{"compound": "Zr2PtAg", "space_group": "P4/mmm", "system": "on the lattice of Zr2PtCu", "method": "PET-OMat-S (machine-learned potential)", "remark": "without LO-TO splitting", "highest-frequency Γ mode without LO–TO splitting [cm^-1]": 218}
{"compound": "InTe", "space_group": "I4/mcm", "method": "PBEsol", "remark": "without LO-TO splitting", "highest-frequency Γ mode without LO–TO splitting [cm^-1]": 181}